Computed values

Within RPA@r2SCAN, tetragonal Cd2Au2InSn (space group P-4m2) is found to have a formation energy referenced to the F-43m phases of CdAuSn and CdAuIn of 0.842 meV per atom.